Calculated properties

WAs2Te2 (P3m1, no. 156) | r2SCAN+rVV10 | mean atomic volume 26.0 A^3/atom